Computed values

crystal, symmetry, system, theory, result
InAlN2, Pna21, interstitial Mg, "the study of a defect (r2SCAN, against HSE06's band edges)", mid-gap defect formation energy in the most favourable chemical-potential limit 2.15 eV; interstitial formation energy at mid-gap (elemental reference) 0.74 eV
trigonal BaMgO₂, P3₁21, interstitial lithium atom, "the study of a defect (r2SCAN, against HSE06's band edges)", mid-gap defect formation energy in the most favourable chemical-potential limit -0.47 eV; interstitial formation energy at mid-gap (elemental reference) -0.71 eV
tetragonal CdHg₂MgS₄, I4̄2m, interstitial iron atom, "the study of a defect (r2SCAN+rVV10, against HSE06's band edges)", mid-gap defect formation energy in the most favourable chemical-potential limit 0.97 eV; interstitial formation energy at mid-gap (elemental reference) 0.23 eV
tetragonal As₄CdMgSi₂, I4̄, potassium dopant on a cadmium site, "the study of a defect (r2SCAN, against HSE06's band edges, with one trapped carrier's self-interaction removed)", "mid-gap defect formation energy in the most favourable chemical-potential limit 2.11 eV; E_form (lowest-energy defect site, midgap E_F, growth conditions favouring the defect) 2.11 eV"
14H-CSi, -, interstitial neon atom, "the study of a defect (r2SCAN, against HSE06's band edges)", mid-gap defect formation energy in the most favourable chemical-potential limit 6.35 eV; interstitial formation energy at mid-gap (elemental reference) 6.35 eV
monoclinic As₂Ca₂Cd, Cm, carbon dopant on an arsenic site, "the study of a defect (r2SCAN+rVV10, against HSE06's band edges)", mid-gap defect formation energy in the most favourable chemical-potential limit 2.66 eV
orthorhombic BeHg₂Te₃, Cmc2₁, arsenic dopant on a tellurium site, "the study of a defect (r2SCAN+rVV10, against HSE06's band edges)", "mid-gap defect formation energy in the most favourable chemical-potential limit 0.23 eV; E_form (lowest-energy defect site, midgap E_F, growth conditions favouring the defect) 0.23 eV"
rhombohedral BiLa₃O₆, R3̄, interstitial phosphorus atom, "the study of a defect (r2SCAN, against HSE06's band edges)", mid-gap defect formation energy in the most favourable chemical-potential limit 6.49 eV; interstitial formation energy at mid-gap (elemental reference) 1.42 eV